{"compound": "a-SiO2 (4.1 OH/nm²)", "system": "bis(ethylcyclopentadienyl)ruthenium adsorbed on a full inhibitor layer of HCOOH (bound by HCOOH + OH* → CHO2* + H2O; 4.1 per nm²), 1.45 nm² cell", "method": "transition-state theory on rev-vdW-DF2//r2SCAN+rVV10", "remark": "not checked against measurements; one patch of a glass that a learned potential made; the slab has a lower form; with estimated vibrations", "Arrhenius activation energy for molecular desorption (250 °C) [eV]": 0.61, "decadic logarithm of the molecular desorption rate constant in s⁻¹ at 150 °C": 10.9, "decadic logarithm of the molecular desorption rate constant in s⁻¹ at 250 °C": 12.4}
{"compound": "amorphous Si3N4 with surface densities of 4.3 NH2 and 4.3 NH per nm²", "system": "bis(ethylcyclopentadienyl)ruthenium adsorbed on a full inhibitor layer of CF3COOH (bound by CF3COOH + NH2* → C2O2F3* + NH3; 3.4 per nm²), less one molecule per cell,, 1.16 nm² cell", "method": "transition-state theory on optB88-vdW//r2SCAN+rVV10", "remark": "not checked against measurements; one patch of a glass that a learned potential made; the slab has a lower form; with estimated vibrations", "Arrhenius activation energy for molecular desorption (250 °C) [eV]": 1.01, "decadic logarithm of the molecular desorption rate constant in s⁻¹ at 150 °C": 6.2, "decadic logarithm of the molecular desorption rate constant in s⁻¹ at 250 °C": 8.5, "decadic logarithm of the molecular desorption rate constant in s⁻¹ at 350 °C": 10.0}